PW91 predicts that the (0001) surface of hcp Ag (P63/mmc) (19.1 Å film) has a density of electronic states g(E) within roughly 0.2 eV on either side of the Fermi level of 0.288 states/eV per atom.
WC predicts that a zinc dopant on a gallium site in hexagonal GaAuO2 (P6_3/mmc) (12.5% Zn doping) has a density of electronic states g(E) within roughly 0.4 eV on either side of the Fermi level of 0.155 states/eV per atom.